Simulation summary

According to DFT-r2SCAN, AlCu3Li2 (space group No. 47) has an average volume per atom of 13 Å3/atom.
At the DFT-r2SCAN level, GaCo4Ca2Si3 (space group No. 99) shows a shear modulus G of 74 GPa and an E of 182 GPa.
According to r2SCAN+rVV10, MnCu2SiSe4 (space group No. 7) has an average volume per atom of 21 Å3/atom.
According to HSEsol, LuTlCs2I6 (space group No. 225) has a calculated E_gap with SO coupling of 3.37 eV and an energy relative to competing phases of 34 meV atom⁻¹.